According to RPBE//rev-vdW-DF2, the loss of one H atom from adsorbed CCHO to the Ru(10-15) surface, leaving CCO* and H* has an activation energy from the adsorbed reactant of 0.73 eV.
According to rev-vdW-DF2, the reaction HCOOH* → COOH* + H* on Mo(110) precovered with 7.1 F per nm² (1.12 nm² cell) (remark: this method missed its lab check on clean surfaces' barriers; the layer rearranges into a higher form than its reference, and a lower one may exist; the barrier may be too high, as the path starts above the reactants' lowest state) has an activation energy from the adsorbed reactant of 0.52 eV.